Computed values

L12 Al3Zr (space group Pm-3m, #221) by DFT-HSE06 → lowest q = 0 optical phonon frequency ν_opt (minus sign if imaginary) 219.0 cm⁻¹
Hg5S4Te (space group R3m) by Stillinger-Weber (force field) → lowest q = 0 optical phonon frequency ν_opt (minus sign if imaginary) 27.11 cm⁻¹
PtTi3S4Se2Te2 (space group P1, #1), in the Sn3PtS4Se2Te2 lattice by rVV10 (remark: doubtful: a control may not isolate what it is meant to, or may not be quite as described) → lowest q = 0 optical phonon frequency ν_opt (minus sign if imaginary) 59.42 cm⁻¹
ZrNa2O3 (space group C2/c, #15), in the Na2TiO3 lattice by DFT-PBEsol → lowest q = 0 optical phonon frequency ν_opt (minus sign if imaginary) 129.6 cm⁻¹, ⟨ε∞⟩ 3.160, orientationally averaged refractive index in the long-wavelength limit 1.778 [measured: unstrained ZrNa2O3 (C2/c): refractive index 1.72 (at 589 nm, least principal value)]
SrGeN2O8 (space group C2/m) by MACE-MPA-0 (machine-learned potential) → lowest q = 0 optical phonon frequency ν_opt (minus sign if imaginary) -313.2 cm⁻¹
ordered RbAgSe0.5Te0.5 (space group P-6m2, #187) by vdW-DF3-opt2 → lowest q = 0 optical phonon frequency ν_opt (minus sign if imaginary) 40.84 cm⁻¹
Cu2YGeAs (space group I4mm, #107), in the YRu2GeAs lattice by DFT-HSE06 → lowest q = 0 optical phonon frequency ν_opt (minus sign if imaginary) -101.6 cm⁻¹
Pd2ZrYSb2 (space group P-3m1, #164) by MACE-MPA-0 (machine-learned potential) → lowest q = 0 optical phonon frequency ν_opt (minus sign if imaginary) 44.30 cm⁻¹
Ag3Pt2La (space group P6/mmm, #191) by DFT-PBEsol → lowest q = 0 optical phonon frequency ν_opt (minus sign if imaginary) 42.23 cm⁻¹, phonon-limited basal-plane resistivity at 300 K 21.83 μΩ·cm, phonon-limited electrical resistivity ρc at 300 K 5.631 μΩ·cm, e-ph coupling constant 0.179, electronic mean free path at T = 300 K 18.77 nm
La4PAsBiSb (space group P2/m, #10) by DFT-r2SCAN → lowest q = 0 optical phonon frequency ν_opt (minus sign if imaginary) 63.38 cm⁻¹
AsPO4 (space group Cmcm) by r2SCAN+D3(BJ) → lowest q = 0 optical phonon frequency ν_opt (minus sign if imaginary) -103.8 cm⁻¹, ⟨ε∞⟩ 3.463, orientationally averaged refractive index in the long-wavelength limit 1.861
Rh4FeGe3 (space group P4/mmm, #123), in the FeCo4Ge3 lattice by DFT-r2SCAN → lowest q = 0 optical phonon frequency ν_opt (minus sign if imaginary) 84.43 cm⁻¹
LiSr2Si (space group Amm2, #38) by MACE-MPA-0 (machine-learned potential) (remark: doubtful: it relaxed to a cell whose proportions differ from the given one's by over 8%) → lowest q = 0 optical phonon frequency ν_opt (minus sign if imaginary) 80.49 cm⁻¹
La4O (space group Pm-3m, #221), -2.4% biaxial strain parallel to (110) by DFT-PBEsol → lowest q = 0 optical phonon frequency ν_opt (minus sign if imaginary) 75.12 cm⁻¹
BaPt4Cd (space group F-43m), +2% biaxial strain in the (001) plane by DFT (LDA) → lowest q = 0 optical phonon frequency ν_opt (minus sign if imaginary) 61.19 cm⁻¹
Ti3WIn2 (space group P4/mmm) by DFT-PBEsol → lowest q = 0 optical phonon frequency ν_opt (minus sign if imaginary) 90.61 cm⁻¹, phonon-limited basal-plane resistivity at 300 K 58.70 μΩ·cm, e-ph coupling constant 0.334, electronic mean free path at T = 300 K 3.931 nm